{"compound": "ordered Hf0.25Zr0.25Ti0.5O2", "space_group": "Pmm2", "method": "RPBE", "remark": "doubtful: it includes the strain energy of another functional's geometry", "formation energy [eV per atom]": -3.09}